Simulation summary

AuAlS2 in C2/c, (001) surface, 5.8 Å thick by PET-MAD-S 1.6 (machine-learned potential) -> surface formation energy 0.3 J/m2
MoNi4 in I4/m, (100) surface, 8.5 Å thick by HSE06 hybrid DFT (remark: doubtful: it includes the strain energy of another functional's geometry) -> surface formation energy 3.0 J/m2
Mo2AlC in R3m, (11-20) surface, 4.5 Å thick by r²SCAN+SOC -> surface formation energy 2.6 J/m2
Rh2In5 in C2/m, (110) surface, 11.1 Å film by HSE06 hybrid DFT (remark: doubtful: it includes the strain energy of another functional's geometry) -> surface formation energy 1.1 J/m2
MgZn2Te3 in Cc, (010) surface, 19.8 Å film by HSE06 hybrid DFT -> surface formation energy 0.3 J/m2
Sb5Se5S2 in C2/m, (100) surface, 19.7 Å thick by DFT-LDA (remark: doubtful: it includes the strain energy of another functional's geometry) -> surface formation energy 0.4 J/m2
Ta8Ni in I4/mmm, (110) surface, 13.5 Å thick by EAM (force field) -> surface formation energy 2.0 J/m2
LaScTiIr2 in I-4m2, (100) surface, 4.3 Å film by HSE06 hybrid DFT (remark: doubtful: it includes the strain energy of another functional's geometry) -> surface formation energy 1.3 J/m2
InAl2As3 in Pmn21, (010) surface, 12.4 Å thick by PET-OMat-S (machine-learned potential) -> surface formation energy 0.5 J/m2
RuRhAl2 in Fm-3m, (110) surface, 4.2 Å thick by HSEsol (remark: doubtful: it includes the strain energy of another functional's geometry) -> surface formation energy 2.8 J/m2
Ti2RuB2 in P4/mbm, (100) surface, 8.7 Å thick by DFT (PBEsol) -> surface formation energy 3.9 J/m2
Na3Tl2Br5 in C2/m, (100) surface, 12.6 Å thick by PET-MAD-S 1.6 (machine-learned potential) -> surface formation energy 0.2 J/m2
CeCu2Si2 in I4/mmm, (100) surface, 6.0 Å thick by r2SCAN meta-GGA -> surface formation energy 1.7 J/m2
RbAgInCl6 in C2, (100) surface, 6.9 Å thick by r²SCAN+D3(BJ)-ATM -> surface formation energy 0.2 J/m2
LaAgCuGe2 in I-4m2, (100) surface, 6.4 Å thick by r²SCAN+D3(BJ)-ATM+SOC (remark: doubtful: it includes the strain energy of another functional's geometry) -> surface formation energy 1.5 J/m2
In6GaSn2 in C2/m, (100) surface, 12.4 Å film by optB88-vdW (remark: doubtful: it includes the strain energy of another functional's geometry) -> surface formation energy 0.4 J/m2